Compound & System & Theory & Remark & Result \\
\hline
the reaction NO* → N* + O* on Rh(100) & - & optB88-vdW//rev-vdW-DF2 & not checked against measurements & reaction energy (each species adsorbed separately) -0.95 eV \\
fluorinated ZnO(10$\bar{1}$0) in the wurtzite structure, 11.9×10¹⁴ F/cm² & ligand transfer F* + SiHCl3 → Cl* + SiHFCl2, which hands Cl to a top Zn atom (originally bonded to 4 F and 1 O), 1.34 nm² surface cell & ωB97M-V//r2SCAN+rVV10 & not checked against measurements; the by-product is still bonded; the surface is metastable, as it has a lower form & reaction energy (from the separated reactants to the adsorbed products, before desorption) -0.31 eV \\
otherwise bare GaN(10$\bar{1}$0) & reaction In(CH3)2* + H* → InCH3* + CH4(g) (elimination from an adsorbed fragment; the group's CH3 leaves with the other site's H) at two bonded surface atoms (Ga-H and N-In(CH3)2), 1.32 nm² surface cell & rev-vdW-DF2//r2SCAN+rVV10 & not checked against measurements; the surface rearranged as it relaxed & reaction energy (to the separated products) 0.32 eV; reaction energy (to the adsorbed products, before desorption) 0.11 eV; desorption energy of the gaseous product 0.21 eV \\
the reaction HCHO* → HCO* + H* on Ru(0001) precovered with 1.3 hfac per nm² & 1.59 nm² cell, hfac: hexafluoroacetylacetonate & r2SCAN+rVV10//rev-vdW-DF2 & not checked against measurements & reaction energy (each species adsorbed separately) -0.44 eV \\
surface step Al(N(CH$_3$)$_2$)* + H* → Al* + HN(CH$_3$)$_2$* on the Al-terminated Ni$_2$Al$_3$(10$\bar{1}$1) surface & - & rev-vdW-DF2 & this method puts whole depositions too far uphill & reaction energy (each species adsorbed separately) 0.13 eV \\
the reaction Cu(CF2C(O)CHC(CF3)O)(cod)* → Cu(cod)* + CF2C(O)CHC(CF3)O* on Al/Cu-terminated η2-CuAl(001) (axes b < c < a) & cod: 1,5-cyclooctadiene & RPBE//rev-vdW-DF2 & this method puts whole depositions too far uphill & reaction energy (each species adsorbed separately) -0.91 eV \\
otherwise bare GaAs(110) & reaction In(CH3)2* → InCH3* + CH3* (decomposition of an adsorbed fragment; the group's CH3 moves to a surface Ga atom that is three or more bonds from its site, and its In atom bonds to a surface As atom that is two bonds from its site) at two bonded surface atoms (Ga-CH3 and As-In(CH3)2), 1.35 nm² surface cell & r2SCAN+rVV10 & not checked against measurements; the surface rearranged as it relaxed & reaction energy (to the product, at the best site found) -0.10 eV \\
hydroxylated (010) surface of β-Ga$_2$O$_3$ with terminal and bridging OH densities of 5.8 and 5.8 nm⁻², respectively & reaction O-H* + GaMe2(OiPr) → O-GaMe(OiPr)* + CH4 (first ligand exchange), 1.37 nm² surface cell & r2SCAN+rVV10 & not checked against measurements; other bonds change too & reaction energy (from the separated reactants to the adsorbed products, before desorption) -2.62 eV \\